Within MACE-MPA-0 (machine-learned potential), AgCuAl2 (space group No. 156) is found to have a c44 of 27.52 GPa, an isotropic Poisson ratio (VRH) of 0.360, an isotropic aggregate V_P of 4.597 km/s, a v_t (polycrystal) of 2.150 km/s and a θ_D from the mean sound velocity of 289.1 K.
Within DFT-PBEsol, Sr2TiSnO6 (space group No. 123) (remark: doubtful) is found to have a m_h* (harmonic average over directions) of 1.099 mₑ.
CuMnSeTe (space group No. 160) was studied in DFT-PBE (remark: not the ground state), where its density of states N(E) averaged over approximately E_F ± 0.2 eV equals 0.248 states/eV per atom, its ⟨v_F⟩ equals 7.348 10⁵ m/s, its spin polarization near E_F equals 79.47 % and its max. atomic spin moment m_s equals 3.920 Bohr magnetons.
Within PBE+D3(BJ), Hf2ZrVS8 (space group No. 164) is found to have a net spin moment of 0.08 μB/atom.
A two-dimensional (2D) nanosheet of NbO2 (uniaxial Δa/a_0 = -1.6%, with a the shortest lattice vector) was studied in DFT-PBEsol, where its z_max − z_min of the atomic positions equals 2.345 angstrom.
InAlP2 (space group No. 156) was studied in DFT-PBE, where its polycrystalline shear modulus in the Voigt-Reuss-Hill approximation equals 37.12 GPa, its Hill-averaged Young's modulus equals 94.59 GPa, its c11 equals 122.5 GPa, its c12 equals 47.86 GPa and its c13 equals 35.30 GPa.
ZrSe2 (space group No. 29) was studied in r²SCAN+D3(BJ), where its enthalpy of formation equals -1.45 eV per atom.
Within MACE-MPA-0 (machine-learned potential), KLaHfSnO6 (space group No. 99) (+1.2% biaxial strain parallel to (001)) is found to have a strain-induced change in total energy of 3.682 meV atom⁻¹ and an average in-plane stress (tensile positive) of 3.479 GPa.
Within DFT (LDA), NbMoCN (space group No. 156) ([0001] axis strained uniaxially by +1%) is found to have a density of states N(E) averaged over approximately E_F ± 0.2 eV of 0.373 states/eV per atom and a ⟨v_F⟩ of 3.222 10⁵ m/s.
SbNiS3 (space group No. 12) (at a pressure of 4.5 GPa) was studied in optB86b-vdW, where its computed bandgap energy equals 0.00 eV.
Within DFT-PBE, MnFe2Co3Ni6 (space group No. 25) (remark: doubtful: it includes the strain energy of another functional's geometry) is found to have an enthalpy of formation of -0.04 eV per atom.
TaMoCSn (space group No. 25) was studied in DFT (LDA) (remark: doubtful: it includes the strain energy of another functional's geometry), where its enthalpy of formation equals 0.86 eV per atom.